At the DFT-PBE level, the (11-20) facet of ordered Mg0.5Zn0.5O in #156 (8.2 Å film) shows a VBM depth below vacuum of 5.30 eV.
According to LDA+U, the (100) facet of TiGeO4 in #31 (5.8 Å film) (remark: doubtful: it includes the strain energy of another functional's geometry) has a surface energy of 2.00 J/m².
At the MACE-MPA-0 (machine-learned potential) level, MnFeNi in P3m1 shows an atomic volume of 11.1 Å³ per atom.
At the DFT-PBE level, substitutional Ga on the Sn site (GaSn) in SnO2 in #152 (16.7% Ga) shows a calculated max. energy gap near EF of 0.742 eV and a calculated energy separation between the highest filled and lowest empty states of 0.742 eV. Experiment gives undoped SnO2 (P42/mnm) a band gap of 3.6 eV (0 K).
At the DFT-PBE level, a neutral P vacancy (3-fold site) in Au2P3 in C2/m (30-atom cell, Au-rich) (remark: doubtful: it includes the strain energy of another functional's geometry) shows a defect formation energy of 1.37 eV.
According to DFT-PBE, a (10-10) surface slab of PtTe2 (about 10 Å thick, with S for the outermost Te) has a work function φ of 5.69 eV.
According to DFT-PBE, Ga substituting for Si in LaRu3Si2 in P6/mmm (25% Ga) has a DOS within ~0.4 eV of EF of 0.904 states/eV per atom.
According to PET-OMat-S (machine-learned potential), the (10-10) surface of NiZnSn2 in P-3m1 (14.4 Å film) has a surface energy of 0.73 J/m².
According to DFT-r2SCAN, ordered Hf0.5Ti0.5Si in #31 has a DOS within ~0.4 eV of EF of 0.318 states/eV per atom.
At the DFT-PBE level, the (11-20) facet of CuPt-ordered GaAs0.5Sb0.5 in #160 (6.3 Å film) shows a VBM depth below vacuum of 4.65 eV.
At the DFT-r2SCAN level, substitutional Cd on the Ga site (CdGa) in In2GaSb3 in #8 (1 in 5) shows a calculated energy separation between the highest filled and lowest empty states of 0.000 eV.
According to WC, a (010) film of HfWO4 (about 10 Å thick ({110} on the underlying tetragonal axes), with Se for the outermost O) has a work function φ of 4.02 eV.
According to DFT (LDA), a sheet of BN in P-6m2 (2 layers) (remark: doubtful) has a VBM depth below vacuum of 6.14 eV.
According to DFT-PBE, a neutral vacancy on the N sublattice (VN) in In2CN in #166 (28-atom cell) has an average outward relaxation of the first-neighbor shell around the defect of 0.138 angstrom and a maximum host-atom displacement of 0.138 angstrom.
At the DFT-PBE level, the (100) facet of D0a TaNi3 (4.2 Å film) shows a surface energy of 2.18 J/m².
According to DFT-PBEsol, Hg substituting for Al in 2H-CuAlO2 in P63/mmc (under -1% of biaxial strain in the (0001) plane, 1 in 8) (remark: doubtful) has a total spin magnetic moment of the cell of 0.120 Bohr magnetons and a maximum site-projected spin moment of 0.021 Bohr magnetons.
At the DFT-r2SCAN level, ScIn2AlN4 in #8 shows a heat of formation of -0.87 eV/atom.
According to DFT-r2SCAN, RuNiGe4 in #166 has a DOS within ~0.4 eV of EF of 0.419 states/eV per atom.
According to DFT-PBE, substitutional Mn on the Cu site (MnCu) in RuCu2Al6 in #164 (1 in 8) (remark: doubtful: it includes the strain energy of another functional's geometry) has a substitution energy of 0.88 eV.
According to DFT-PBE, the (110) facet of ordered Hf0.5Ti0.5C in #123 (11.2 Å film) (remark: doubtful: it includes the strain energy of another functional's geometry) has a surface energy of 1.60 J/m².
At the DFT-PBEsol level, the (11-20) facet of delafossite AgGaO2 in #166 (4.5 Å film) shows a surface energy of 1.11 J/m².
According to DFT (LDA), substitutional Ge on the Ga site (GeGa) (site 1 of 2) in Ga2InBAs4 in #6 (1 in 8) (remark: doubtful: it includes the strain energy of another functional's geometry) has a substitution energy of 1.08 eV.
According to PET-MAD-S 1.6 (machine-learned potential), a neutral S-on-Se antisite (site 1 of 2) in Hf2SSe2Te in P3m1 (24-atom cell, from the pure elements) (remark: doubtful: it includes the strain energy of another functional's geometry) has a defect formation energy of -0.42 eV.
At the DFT-PBEsol level, the (010) facet of GaAl2N3 in #44 (4.7 Å film) shows a ⟨dNN⟩ of 1.835 angstrom, a slab thickness d between the centres of the outermost atoms of 3.228 angstrom and a minimum nearest-neighbour distance of 1.794 angstrom.